Calculated properties

Crystal; Space group; Case; Method; Remark; ⁹¹Zr dipolar hyperfine term T (A∥ = a_iso + 2T) [MHz]
monoclinic zirconium(IV) oxide; P21/c; N substitutional on O adjacent to a N substitutional on O, charge +2, spin 1, on the O site with 3 Zr at a mean 2.09 Å and the O site with 3 Zr at a mean 2.09 Å, about C1 symmetry, nucleus: Zr with 6 O at 2.08 to 2.26 Å and 1 N at 2.29 Å, 3.04 Å from the atom with the most spin; DD-PBE0 on HSE06 geometries; "the ground state is unsure; the isotropic part lacks core polarization"; -3.31